Calculations on the reaction Ru(dmpd)2* → Ru(CH3C(CH)CHC(CH2)CH3)(dmpd)* + H* on Ru(0001) precovered with 3.8 NH per nm² (1.59 nm² cell, dmpd: 2,4-dimethylpentadienyl) with harmonic transition-state theory on optB88-vdW//rev-vdW-DF2 (remark: the same calculation in rev-vdW-DF2 missed its lab check on clean surfaces' barriers; the barrier may be too low, as DFT didn't follow the whole path; may be too fast, as any rise to the separated fragments isn't counted) yield a log₁₀ of the forward rate constant k_f (s⁻¹) at 200 °C of 10.6, a log₁₀ of the forward rate constant k_f (s⁻¹) at 300 °C of 11.0 and a log₁₀ of the forward rate constant k_f (s⁻¹) at 400 °C of 11.3. Calculations on the decomposition of surface-bound MoOBr3 to surface-bound MoBr3 and O on Mo(110) already carrying 8.0 O adatoms per nm² (slab cell with a surface area of 1.12 nm²) with harmonic transition-state theory on RPBE//rev-vdW-DF2 (remark: the layer rearranges into a higher form than its reference, and a lower one may exist; the barrier may be far too high, as the top wasn't joined to the reactant; no saddle, as the path falls straight to the products; may be too fast, as any rise to the separated fragments isn't counted) yield a log₁₀ of the forward rate constant k_f (s⁻¹) at 200 °C of 6.4, a log₁₀ of the forward rate constant k_f (s⁻¹) at 300 °C of 7.4 and a log₁₀ of the forward rate constant k_f (s⁻¹) at 400 °C of 8.1. With harmonic transition-state theory on optB88-vdW//rev-vdW-DF2, we obtain for *Rh(CH3)Cl2 + *H → *RhCl2 + *CH4 on Rh(111) (remark: the same calculation in rev-vdW-DF2 missed its lab check on barriers) a log10 of the forward rate coefficient in s⁻¹ per surface site at 200 °C, for unit coverages of the reactants of 6.8, a log10 of the forward rate coefficient in s⁻¹ per surface site at 300 °C, for unit coverages of the reactants of 7.8, a log10 of the forward rate coefficient in s⁻¹ per surface site at 400 °C, for unit coverages of the reactants of 8.6 and a log10(k_rev/s⁻¹) at 300 °C, per site at unit coverages of 4.1. Calculations on the reaction Ti(C2H5)(CH3)Cl2* + H* → Ti(CH3)Cl2* + C2H6* on Al-terminated Al3Ti(110) with harmonic transition-state theory on optB88-vdW//rev-vdW-DF2 (remark: the same calculation in rev-vdW-DF2 missed its lab check on barriers) yield a log10 of the forward rate coefficient in s⁻¹ per surface site at 200 °C, for unit coverages of the reactants of 4.5, a log10 of the forward rate coefficient in s⁻¹ per surface site at 300 °C, for unit coverages of the reactants of 6.1, a log10 of the forward rate coefficient in s⁻¹ per surface site at 400 °C, for unit coverages of the reactants of 7.2 and a log10(k_rev/s⁻¹) at 300 °C, per site at unit coverages of 1.6.